At the r2SCAN level, Hf migration by the vacancy mechanism in Ni2Al3 in P-3m1 (on Al's site, paired with a vacancy of Al) (remark: not checked against measurements; the host rearranges differently round the pair and the lone vacancy; in the lowest pair an atom of Ni has filled the Al vacancy and left its own site empty) shows a solute–vacancy binding enthalpy at 0 K (positive when the pair is bound) of 0.73 eV.